Calculated properties

* Al7Ca2GaO14 [P1, No. 1]: r2SCAN+D3(BJ)-ATM electron effective mass 0.43 mₑ
* LiInS2 (lithium indium sulfide) [P-4m2, No. 115]: HSE06 electron effective mass 0.25 mₑ
* C4Si3Ti [R3m, No. 160]: AM05 electron effective mass 0.86 mₑ
* PtS4Se2Sn2 [P3m1, No. 156]: r2SCAN+D3(BJ) electron effective mass 0.49 mₑ
* Ca2AgO6I [R3]: PBEsol electron effective mass 0.49 mₑ
* S2Sb2Te [C2/m, No. 12]: rev-vdW-DF2 electron effective mass 0.17 mₑ
* C6PbSi5 [Pmm2, No. 25]: GFN1-xTB (tight binding) electron effective mass 0.40 mₑ
* CsIrSe2 [P63/mmc, No. 194]: SOGGA11 electron effective mass 0.36 mₑ
* InO6SnSrY [R3, No. 146]: LDA electron effective mass 0.32 mₑ
* Zn5STe4 [I-4]: HSE06 electron effective mass 0.13 mₑ
* CdB2O4 (cadmium metaborate) [Cccm, No. 66]: PBEsol electron effective mass 0.49 mₑ
* Au4BrClK4Rb2 [I-4m2, No. 119]: r2SCAN+D4 electron effective mass 0.35 mₑ